Compound; System; Functional; Remark; Continuum solvation part of the Gibbs energy barrier at 25 °C [kJ/mol]; Zero-point part of the Gibbs energy barrier at 25 °C [kJ/mol]; Thermal enthalpy part of the Gibbs energy barrier at 25 °C [kJ/mol]; Entropic (-TΔS) part of the Gibbs energy barrier at 25 °C [kJ/mol]
aqueous cleavage of the In-O bond of In(OH)2(H2O)-OZn(OH)(H2O)2 (a cluster model of an oxide of In, Ga, Zn or Sn, such as IGZO or ITO) by F⁻; 3 extra explicit H2O, [etchant] = 1 M, incoming ligand coordinates to the metal first; ωB97M-V/SMD//B3LYP-D4; "this method missed its lab check; the metal has fewer neighbors than in many solids, so may react far more easily than its film; the metal may hold too few waters; ωB97M-V's barriers on metals are below measured ones; forms with a further bridge, which can be much lower, were left out"; -4.6; -3.9; -2.7; 5.5
reaction of H₃O⁺(aq) with the Sc₂O₃ model cluster Sc(OH)F(H₂O)-OSc(OH)₂(H₂O) that hydrolyzes the Sc–O bond; hydrolysis reaction, 3 additional explicit waters, etchant concentration 1 mol/L; ωB97M-V/SMD//B3LYP-D4; "this method missed its lab check; the metal has fewer neighbors than in many solids, so may react far more easily than its film; the metal may hold too few waters; ωB97M-V's barriers on metals are below measured ones; forms with a further bridge, which can be much lower, were left out"; 1.0; -2.7; -2.8; 3.9